| Compound | Space group | Case | Functional | Ionization potential (IP) [eV] |
|---|---|---|---|---|
| monoclinic In3AsS3 | Cm | (010) surface, 4.0 Å thick film | r²SCAN+rVV10 | 6.02 |
| Cs2TiF6 | Fm-3m | (110) surface, 6.4 Å film | HSE06 | 9.61 |